- Hf2Ta3 (100) surface (space group No. 12), 6.9 Å film: LDA theoretical band gap 0.00 eV